First-principles data

Crystal & Space group & Case & Method & Remark & Result \\
\hline
stepped Mo(321) with one Mo atom at a depth of 0.7 Å replaced by Zr & - & - & RPBE on rescaled rev-vdW-DF2 geometries & the same calculation in rev-vdW-DF2 missed its lab check on pure metals & substitutional formation energy E_form (Zr supplied by solid zirconium, Mo removed to solid molybdenum) -0.95 eV; energy change on moving the impurity to this site from an equivalent site 4.0 Å below the surface -0.80 eV \\
polar orthorhombic (Pca21) Hf0.5Zr0.5O2 with Ce on 12.5% of the cation sites & - & clamped to the polar phase's (111) plane at -2% biaxial strain, in its own lowest orientation, one quasi-random Hf14Zr14Ce4O64 cell & r2SCAN+rVV10 & - & effective coordination number of oxygen 3.4; d_mean(O), bond length 2.140 Å \\
2H-MoS2 (P63/mmc) with N on 1.56% of the S sites (5.8×10²⁰ cm⁻³) & - & bulk layered crystal, periodic array of neutral dopants, at the undoped r2SCAN+rVV10 lattice, no spin-orbit coupling & r2SCAN on r2SCAN+rVV10 geometries & the same calculation in HSE06 missed its lab check & Drude optical mass parallel to c for the rigid valence bands of the undoped host with the same number of holes 1.10 mₑ; m_opt,⊥c of the pristine host under rigid-band hole doping to the same carrier concentration 0.759 mₑ \\
monoclinic Ga2O3 & - & vacancy–vacancy complex (V_{O}–V_{O}), charge +1, spin 1/2, on the O site with 3 Ga at a mean 1.91 Å and the O site with 3 Ga at a mean 1.87 Å, about C1 symmetry, nucleus: Ga with 2 O at 1.90 to 1.92 Å and 1 Ga at 2.56 Å, with the most spin & DD-PBE0 on HSE06 geometries & this charge is never the stable one; the isotropic part lacks core polarization & Fermi contact term for ⁶⁹Ga 309 MHz; axial hyperfine coupling constant b of ⁶⁹Ga (with A∥ = a + 2b) 67.8 MHz \\
amorphous Ga-Zn-O with Ga:Zn = 1:2 & - & Zn atom (bonded to 5 O; 3.45 Å from the defect) at an O vacancy (charge +2; the missing O was bonded to 1 Ga and 2 Zn; nearest metals Zn at 1.8 Å, Ga at 1.9 Å, Zn at 2.2 Å, Ga at 3.1 Å and Zn at 3.4 Å) & LAK on r2SCAN geometries & such values missed their lab check; a learned potential made the glass; includes a lasting rearrangement of the glass & C_Q(⁶⁷Zn) 20.6 MHz \\
gas-phase ligand-exchange reaction Co(CH2CHCH2)(CO)3 + Al(CH3)3 → Co(CH3)(CO)3 + Al(CH2CHCH2)(CH3)2 & - & - & ωB97X-D3(BJ) & - & d(Co–C) of the new bond in the first product 1.99 Å; Mayer bond order of the new Co-C bond in the first product 0.85; q_Hirshfeld(Co) in product 1 -0.01 e; Al-C distance (new bond, second product) 2.00 Å; BO_Mayer(Al–C) of the new bond in product 2 1.48; Hirshfeld atomic charge of Al in the second reaction product 0.49 e \\
gaseous ZrCp(NMe2) & - & name: (cyclopentadienyl)(dimethylamido)zirconium & binary-encounter-Bethe (BEB) theory on G0W0 levels//ωB97X-D3(BJ) & not checked against measurements & total electron ionization (EI) cross-section maximum 28.1 Å²; energy of the electron-impact ionisation cross-section maximum 67 eV \\
amorphous SiO2 with 2.1 OSiMe3/nm² and 2.1 OH/nm² & - & band of the bend of OH bonded to Si (mixed with the Si-O stretch of OH bonded to Si; motion of the slab's own bonds; one mode per cell), simulation cell of 1.5 nm² & DFT-PBEsol & not checked against measurements; one small patch, and a learned potential made the glass & infrared band strength per cell for out-of-plane polarisation 0.3 km/mol \\
fluorine substituting for oxygen in amorphous gallium zinc oxide with Ga:Zn = 1:5 & - & O site originally coordinated by Ga (1.80 Å) and two Zn (1.89 and 1.98 Å) & HISS & a learned potential made the glass; not checked against measurements; one site in one model & Fermi level, counted upwards from the conduction band minimum, at which the ion takes two electrons and parts into a neutral O vacancy and a distant ion (charge +1) 0.11 eV \\
amorphous In-Ga-O with In:Ga = 1:5 & - & O atom (neighbours Ga at 1.85 Å (which has 4 O), Ga at 1.99 Å (5 O), In at 2.25 Å (6 O)), defect-free, melt-quenched sample 4, broadened by 1 eV, energy scale aligned to the experimental peak of ZnO & LAK with a full core hole on r2SCAN geometries & such values missed their lab check; a learned potential made the glass & onset energy of the oxygen K-edge NEXAFS spectrum at the 0.25 Mb level 531.73 eV; centre of gravity of the oxygen K-edge X-ray absorption spectrum over 528–548 eV 538.62 eV; O K-edge XANES peak energy (peak 1 of 3) 533.2 eV; hν at the 2nd of 3 O K-edge absorption maxima 539.5 eV; O K-edge photoabsorption peak location (no. 3 of 3) 545.6 eV \\
Si & - & Se–Cl complex (Se_{Si}–Cl_{i}), charge 0, spin 1/2, about Cs symmetry, nucleus: Se with 3 Si at 2.41 to 2.47 Å and 1 Cl at 2.69 Å, part of the defect, 2.46 Å from the atom with the most spin & DD-PBE0 on HSE06 geometries & probably depends on the cell's size; sensitive to the k-mesh & net unpaired spin inside the atomic Voronoi polyhedron 0.037 electrons \\
alpha-Al2O3 & - & Ga–Si complex (Ga_{Al}–Si_{Al}), net charge +1 e & DFT-r2SCAN & - & mean Bader charge on 2 Al atoms at 4.0 Å from the defect centre 2.52 e \\
reaction Ir(EtCp)(chd)* → Ir(cyclo[C(CH2CH2)CHCHCHCH])(chd)* + H* on Ir(100) & - & chd: 1,3-cyclohexadiene & harmonic transition-state theory on optB88-vdW//rev-vdW-DF2 & the same calculation in rev-vdW-DF2 missed its lab check on barriers; an adsorbed state has a lower form, perhaps behind a barrier & decadic logarithm of the forward rate coefficient in s⁻¹ at 200 °C 5.5; decadic logarithm of the forward rate coefficient in s⁻¹ at 300 °C 6.7; decadic logarithm of the forward rate coefficient in s⁻¹ at 400 °C 7.5 \\
reaction Ni(iPr-dad)* → Ni* + iPr-dad* on Ni/Si-terminated NiSi(010) (axes b < a < c) & - & iPr-dad: 1,4-diisopropyl-1,4-diazabutadiene & r2SCAN+rVV10//rev-vdW-DF2 & the same calculation in rev-vdW-DF2 missed its lab check; the surface itself rearranges & E_TS − E_IS, with the adsorbed reactant as initial state 0.56 eV \\
N diffusion along the coincidence interface of Ru(0001) with bcc Ta(110) & - & 6:5 coincidence cell, rotation angle 19.5°, Ta strained by 0.2% and -1.8% & DFT-r2SCAN & this method missed its lab check; an idealized interface; the defect probably lies lower away from the interface; a lower state lies just beyond the searched zone & excess energy of N on an interstitial site over the most favorable N configuration there 0.00 eV \\
baddeleyite (ZrO2) & - & Hf–Nb complex (Hf_{Zr}–Nb_{Zr}), charge -1, spin 1, about C1 symmetry, nucleus: Hf with 7 O at 2.06 to 2.25 Å, part of the defect, 4.06 Å from the atom with the most spin & PBEsol on HSE06 geometries & - & net unpaired spin inside the atomic Voronoi polyhedron 0.007 electrons \\
amorphous Ga-Zn-O with Ga:Zn = 2:1 & - & Zn atom (bonded to 4 O; 2.81 Å from the defect) at an O vacancy holding two H (charge +2; as one H on metal and a hydroxyl; the missing O was bonded to 2 Ga and 2 Zn; nearest metals Ga at 1.7 Å, Ga at 2.3 Å, Zn at 2.4 Å, Zn at 2.5 Å and Ga at 3.5 Å) & DFT-r2SCAN & not checked against measurements; a learned potential made the glass; without the cell's charged background, about 0.2 eV higher per unit of positive charge; with the core hole its sign may differ & Zn 1s binding energy shift without final-state effects, relative to the Zn average in the defect-free film -0.26 eV; ΔE_B(Zn 1s, initial state) with respect to the same site in the defect-free cell 0.28 eV \\
amorphous In-Ga-Zn oxide (In:Ga:Zn = 1:4:1) & - & O atom (neighbours Ga at 1.84 Å (which has 5 O), Ga at 1.89 Å (5 O), Ga at 2.01 Å (6 O)), defect-free, quenched sample 3, 1 eV broadening, energy scale calibrated to ZnO's measured peak & r2SCAN with a full core hole & not checked against measurements; a learned potential made the glass & maximum cross-section σ_max of the 1st of 3 O K-edge absorption peaks 1.03 Mb; X-ray absorption cross-section σ at the 2nd of 3 O K-edge peaks 0.91 Mb; O K-edge NEXAFS cross section at the 3rd of 3 maxima 0.92 Mb \\
amorphous In-Ga-Zn-O (In:Ga:Zn = 3:1:1) & - & In atom (with a share of the trapped electrons; neighbours O at 2.09, 2.15 and 2.17 Å; nearest metal Zn at 2.60 Å; 4.52 Å from the defect) at interstitial H (charge -1; as a hydroxyl; nearest metals Zn at 2.4 Å, In at 2.6 Å, Ga at 2.6 Å, In at 2.7 Å and In at 2.9 Å) & DFT-r2SCAN & such values missed their lab check, which had only other elements; a learned potential made the glass; metals trap two of the electrons, and in HSE06 such forms are almost never as stable as charge +1; includes a lasting rearrangement of the glass & C_Q (e²qQ/h) of ¹¹⁵In -275 MHz; quadrupolar asymmetry parameter η_Q 0.73 \\
polar orthorhombic (Pca21) Hf0.5Zr0.5O2 with Ba on 6.25% of the cation sites and Nb on 12.5% of the cation sites & - & stress-free, one quasi-random Hf13Zr13Nb4Ba2O64 cell, uniform polarization reversal through the tetragonal structure & DFT-PBEsol & not checked against measurements & ferroelectric switching barrier 35.1 meV per formula unit; ΔE between final and initial polarization states, E_final − E_initial, with dopants kept on their original sites -20.2 meV per formula unit; P_s = ΔP/2 along the c axis 53.3 μC/cm2 \\
clean GaN(10-10) & - & ordered monolayer of the thiol C6H6S (R-SH → RS* + H*, R = phenyl, H* on a surface anion) & r2SCAN+rVV10 on rev-vdW-DF2 geometries & not checked against measurements; a small difference, which magnifies errors & energy change per molecule added on taking the packing density from 2.43 to 3.04 per nm² (negative if energy is released) -2.3 eV; energy change per molecule added on taking the packing density from 3.04 to 4.06 per nm² (negative if energy is released) -2.9 eV \\
GaAlSb2 & P-4m2, no. 115 & Fe substitutional on Al (Fe_{Al}), chemically ordered alloy & r2SCAN+rVV10 & - & iron Bader net charge at a total defect charge of 0 0.56 e; iron Bader net charge at a total defect charge of -1 0.49 e \\
amorphous In-Zn-O with In:Zn = 2:1 & - & In atom (bonded to 6 O; 2.78 Å from the defect) at interstitial H (charge +1; as a hydroxyl; nearest metals In at 2.5 Å, In at 2.6 Å, Zn at 2.7 Å, In at 2.8 Å and Zn at 2.9 Å) & LAK on r2SCAN geometries & such values missed their lab check, which had only other elements; a learned potential made the glass & C_Q (e²qQ/h) of ¹¹⁵In 166 MHz \\
Dy2O3 & Ia-3 & Cu on Dy's site, on the 8a site with 6 O neighbours at a mean 2.28 Å, with the pure elements as reservoirs & rev-vdW-DF2 with HSE06 band edges & the guest's 4f shell is frozen; not checked against measurements & defect formation energy E^f for a mid-gap Fermi level 8.80 eV; lowest-formation-energy charge state at midgap -1 e \\